First-principles data

When Li substituting for Si in C40 CrSi2 (P6222) (1 in 18) is calculated with MACE-MPA-0 (machine-learned potential), the substitution energy E_sub is 0.82 eV. We ran MS1 on the point defect Re_Cu in cuprite (Cu₂O) (1/16 substitution) (remark: doubtful: it includes the strain energy of another functional's geometry) and found that its substitution energy E_sub is 4.03 eV. We ran PBEsol on the point defect Mo_Ta in Ni₃Ta₂Zn (P6₃/mmc) (1/12 substitution) and found that its substitution energy E_sub is 0.39 eV. When vanadium incorporated on the Ta sublattice (12-fold site) in B₂Ta₃ (P4/mbm) (1/18 substitution) is calculated with PBEsol, the substitution energy E_sub is -0.19 eV. We ran r2SCAN+rVV10 on the point defect Cr_Pt in pyrite N₂Pt (1/8 substitution) (remark: doubtful: it includes the strain energy of another functional's geometry) and found that its substitution energy E_sub is -1.21 eV. When the point defect Zr_Sr in BaMgO₆SrTa (F4̄3m) (1/4 substitution) is calculated with SCAN+rVV10 (remark: doubtful: it includes the strain energy of another functional's geometry), the substitution energy E_sub is -4.06 eV. We ran r2SCAN+SOC on Sr substituting for La in MgLaRhGe2 (I-4m2) (1 in 5) and found that its substitution energy E_sub is 1.08 eV. We ran r2SCAN+rVV10 on the point defect Sr_K in CoK₂S₂ (Ibam) (1/12 substitution) (remark: not the ground state; doubtful: it includes the strain energy of another functional's geometry) and found that its substitution energy E_sub is -1.22 eV. We ran PET-OMat-S (machine-learned potential) on the point defect S_As (8-fold site) in As₃Cd₄K (R3̄m) (1/12 substitution) and found that its substitution energy E_sub is -0.50 eV. When Te substituting for Zn (site 1 of 2) in Zn3V2O8 (Cmce) (1 in 6) is calculated with HSE06 (remark: doubtful: it includes the strain energy of another functional's geometry), the substitution energy E_sub is 4.08 eV. We ran MACE-MPA-0 (machine-learned potential) on the point defect In_Ga in Ag₂GaPdY₄ (R3̄m) (1/4 substitution) and found that its substitution energy E_sub is 0.21 eV. When Bi substituting for Te (site 3 of 3) in Pb2SeTe (Pm) (1 in 6) is calculated with r2SCAN+rVV10, the substitution energy E_sub is 1.53 eV. When B substituting for C (next to 6 Nb) in TiNb5C2N4 (P1) (1 in 8) is calculated with r2SCAN, the substitution energy E_sub is 0.21 eV. We ran r2SCAN+rVV10 on the point defect Ra_K in rhombohedral KNbO₃ (R3m) (1/7 substitution) and found that its substitution energy E_sub is -1.59 eV. We ran r2SCAN+SOC on the point defect As_Al in AlPt₃ (P4/mbm) (1/8 substitution) (remark: doubtful: it includes the strain energy of another functional's geometry) and found that its substitution energy E_sub is 2.61 eV. When the point defect Zr_Nb in Ge₂Nb (P3₂12) (1/9 substitution) is calculated with HSE06 (remark: doubtful: it includes the strain energy of another functional's geometry), the substitution energy E_sub is -0.52 eV. When the point defect Mg_Sc (11-fold site) in Sb₂Sc₆W (P31m) (1/18 substitution) is calculated with vdW-DF-cx (remark: doubtful: it includes the strain energy of another functional's geometry), the substitution energy E_sub is 0.96 eV. We ran MACE-MPA-0 (machine-learned potential) on C substituting for Al in CuAl2O4 (I41/amd) (1 in 8) and found that its substitution energy E_sub is 6.56 eV. We ran optB88-vdW on the point defect Sn_Ge in Ge₃Zr₅ (P6₃/mcm) (1/12 substitution) (remark: doubtful: it includes the strain energy of another functional's geometry) and found that its substitution energy E_sub is 1.03 eV. When Bi substituting for Sn in Sr2CaSnTe4 (P2/m) (1 in 4) is calculated with MACE-MPA-0 (machine-learned potential), the substitution energy E_sub is 0.55 eV. When In substituting for Pd in SrPd3CuB (P6/mmm) (1 in 18) is calculated with PBEsol, the substitution energy E_sub is 1.37 eV. When the point defect Mn_Mo (next to 2 Mo and 6 Ta) in Mo₂Ta (P3̄m1) (1/24 substitution) is calculated with PBEsol, the substitution energy E_sub is 0.29 eV. We ran LDA on Se substituting for As (site 4 of 4) in In3Ga3As4Sb2 (Pm) (1 in 8) (remark: doubtful) and found that its substitution energy E_sub is -0.12 eV. We ran PBEsol on the point defect Mg_Ag in AgPd₄Zn₅ (P4/mmm) (1/4 substitution) and found that its substitution energy E_sub is -0.05 eV. We ran MACE-MPA-0 (machine-learned potential) on the point defect Ta_Mn (next to 7 Al and 5 Mn) in rhombohedral Al₈Mn₅ (1/10 substitution) and found that its substitution energy E_sub is 0.34 eV. We ran r2SCAN+D4 on the point defect Sb_Se (14-fold site) in La₄N₂Se₃ (C2/c) (1/12 substitution) (remark: doubtful: it includes the strain energy of another functional's geometry) and found that its substitution energy E_sub is 3.54 eV. When the point defect Ag_Ni (5-fold site) in As₄La₂Ni₃Pt (C222) (1/9 substitution) is calculated with r2SCAN+rVV10, the substitution energy E_sub is 1.29 eV. When the point defect Cd_Ni in GeNiPd (P4/nmm) (1/8 substitution) is calculated with HSE06, the substitution energy E_sub is 2.78 eV. When Co substituting for Pt (site 2 of 4) in Zr2Pt9Sn (P4/mmm) (1 in 18) is calculated with PET-OMat-S (machine-learned potential), the substitution energy E_sub is 1.09 eV. When the point defect S_Te (site 2 of 4) in Mo₂Se₂Te₄W (P3m1) (1/28 substitution) is calculated with rVV10, the substitution energy E_sub is -1.23 eV. We ran r2SCAN+SOC on the point defect Ag_In in TiAl3-type InPd₃ (I4/mmm) (1/8 substitution) (remark: doubtful: it includes the strain energy of another functional's geometry) and found that its substitution energy E_sub is 1.81 eV. We ran PET-OMat-S (machine-learned potential) on Fe substituting for Co in TaRuCoAl (F-43m) (1 in 8) and found that its substitution energy E_sub is -0.13 eV.